Task: estimate the DFT-r2SCAN result for V_O + S near the interface of a-SiO2 on a-InGaZnO4 (model 2) (distance from interface 2 into the amorphous InGaZnO4: 1.3 Å) (remark: one site in one model; a metastable level in HSE06; the glass itself may hold the carrier; includes a wider rearrangement of the stack; its depth differs with its charge; the same calculation in HSE06 missed its lab check).
Answer: transition level above valence band of amorphous InGaZnO4 (+3/+2) 0.34 eV

Task: estimate the DFT-r2SCAN result for V_O–H complex near the a-Al2O3/a-InGaZnO4 interface (distance from interface 1 into the amorphous InGaZnO4: 2.4 Å) (remark: one site in one model; one charge is only metastable; the glass itself may hold the carrier; the passivant doesn't stay bonded at the defect; a nearby site is lower; a lower state of another sort isn't counted; includes a wider rearrangement of the stack; the same calculation in HSE06 missed its lab check).
Answer: transition level above valence band of amorphous InGaZnO4 (+3/+1) 1.73 eV

Q: What does DFT-HSE06 give for oxygen interstitial close to the amorphous HfO2/amorphous InGaZnO4 interface (0.5 Å into the amorphous HfO2 from interface 1, bonded to 1 O + 1 Zn at charge +2, bonded to 1 Hf + 1 In + 1 Zn at charge -2) (remark: one site in one model; the glass itself may hold the carrier; a broken-symmetry spin state; its depth differs with its charge; this method missed its lab check)?
A: The transition level above valence band of amorphous InGaZnO4 (+2/+1) is 0.40 eV, the transition level below conduction band of amorphous InGaZnO4 (+2/+1) is 2.22 eV, the transition level above valence band of amorphous HfO2 (+2/+1) is 0.12 eV and the transition level below conduction band of amorphous HfO2 (+2/+1) is 5.43 eV.